Computed values

ScHf3 (P63/mmc), (21-32) surface by r2SCAN => surface energy 2.04 J/m2
MgS (F-43m) by HSE06 => calculated band gap 4.55 eV